crystal  space group  case  theory  result
MnF4  I41/a  neutral F vacancy, site 16f at 0.03 0.36 0.8, F-rich  r2SCAN+U  variation of the total magnetic moment 1 μB
SrGaMoO5  C2/c  (110) surface, ending in O over Sr  r2SCAN+U  azimuthally averaged tensile surface stress 0.1 N/m